- reactant-side complex (gas-phase protolysis, RuCl4 + CH3OH → Ru(CH3O)Cl3 + HCl), spin-zero state: PBE0-D3(BJ)//ωB97X-D3(BJ) (remark: not checked against measurements; a ground state's spin is unsure) relative enthalpy ΔH at 298 K (isolated reactants taken as zero) -59.7 kJ/mol
- the product complex of the gas-phase ligand exchange Al(CH3)2Cl + Al(C2H5)3 → Al(C2H5)(CH3)2 + Al(C2H5)2Cl, singlet: PBE0-D3(BJ)//ωB97X-D3(BJ) (remark: not checked against measurements) relative enthalpy ΔH at 298 K (isolated reactants taken as zero) -111.8 kJ/mol
- reactant complex of the gas-phase reaction Ru(C2H5)Cp(CO)2 + Si(O)(OSiH3)3 → Ru(C2H4)Cp(CO)2 + Si(OH)(OSiH3)3, doublet; second reactant: a molecular model of a non-bridging oxygen, which is an Si-O radical; surface modeled: silica: PW6B95-D3(BJ)//ωB97X-D3(BJ) (remark: not checked against measurements) relative enthalpy ΔH at 298 K (isolated reactants taken as zero) -110.7 kJ/mol
- reactant complex for gas-phase abstraction from SiH2Cl2 by atomic oxygen to give SiHCl2 and OH, 2S+1 = 3: PBE0-D3(BJ)//ωB97X-D3(BJ) (remark: not checked against measurements) relative enthalpy ΔH at 298 K (isolated reactants taken as zero) -6.5 kJ/mol
- post-reaction complex of the ligand exchange IrCl3 + AlH3 → IrHCl2 + AlH2Cl in the gas phase, 2S+1 = 3: ωB97M-V//ωB97X-D3(BJ) (remark: not checked against measurements; strong spin-orbit coupling is left out) relative enthalpy ΔH at 298 K (isolated reactants taken as zero) -359.7 kJ/mol
- reactant complex of the gas-phase reaction Hf(N(CH3)2)3Cp + C6H5OH → Hf(OC6H5)(N(CH3)2)3 + CpH, singlet; second reactant: a molecular model of a phenolic hydroxyl; surface modeled: an oxidised carbon mask, or a resist: PW6B95-D3(BJ)//ωB97X-D3(BJ) (remark: not checked against measurements) relative enthalpy ΔH at 298 K (isolated reactants taken as zero) -41.3 kJ/mol
- reactant complex for MoCl5 + Si(NH2)(OSiH3)3 → Mo(NHSi(OSiH3)3)Cl4 + HCl in the gas phase, doublet; second reactant: a molecular model of an amino group on oxide; surface modeled: silicon oxynitride: PBE0-D3(BJ)//ωB97X-D3(BJ) (remark: not checked against measurements) relative enthalpy ΔH at 298 K (isolated reactants taken as zero) -103.0 kJ/mol
- reactant complex of the gas-phase protolysis Si(CH3)3(N(CH3)2) + HCOOH → Si(CH3)3(OCHO) + HN(CH3)2, spin-zero state: PBE0-D3(BJ)//ωB97X-D3(BJ) (remark: not checked against measurements) relative enthalpy ΔH at 298 K (isolated reactants taken as zero) -52.4 kJ/mol